With optB86b-vdW, we obtain for Ag2Lu (I4/mmm) a formation energy of -0.34 eV/atom.
With RPA, we obtain for B2 IrLu (based on the r2SCAN crystal structure) a formation energy of -0.90 eV/atom. In the lab, it shows a formation enthalpy of -171 kJ/mol (298 K, high temperature calorimetry).